Calculated properties

crystal & system & functional & remark & result \\
\hline
amorphous SiO2 with 4.1 OH per nm² & reaction PhPO3H2 → C6H6O3P* + H* (by O-H scission, opening one of the surface's Si-O bonds; PhPO3H2 = phenylphosphonic acid), 1.45 nm² cell & r2SCAN+rVV10 & this method missed its lab check on barriers; one patch of a glass that a learned potential made; the slab has a lower form & E$_{a}$ from the adsorbed state 1.25 eV; transition-state level, with the zero of energy at the separated reactants -0.43 eV \\
Si(100)-2×1 with the dangling bond of every dimer atom saturated by one F & etch step (*Si)2(*SiF)Si• + NF3(g) → (*Si)2(*SiF)SiF + NF2(g) (the dangling bond taking F from NF3), cell area 1.18 nm² & RPBE//r2SCAN+rVV10 & r2SCAN+rVV10 missed its lab check on barriers; semilocal DFT tends to lower or remove radicals' barriers & energy barrier from the adsorbed reactants to the transition state -0.02 eV; transition-state energy minus the sum of the isolated reactant energies 0.19 eV; reverse barrier from the adsorbed products 3.01 eV; overall energy barrier (largest increase from any state to a subsequent one, including desorption) 0.20 eV \\